| crystal | symmetry | functional | remark | result |
|---|---|---|---|---|
| La2Co3AgSi4 | #21 | PBEsol | - | mean atomic volume 16.5 Å^3/atom |
| Zn3SeTe2 | I-4m2 | GLLB-SC | - | harmonic mean of the directional hole effective masses 0.239 m0 |
| Cr3Si | Pm-3n | r²SCAN | without LO-TO splitting | maximum zone-center phonon frequency (no LO-TO splitting) 430 cm⁻¹ |
| Zr2As2S | #139 | r²SCAN | - | formation enthalpy -1.03 eV atom⁻¹ |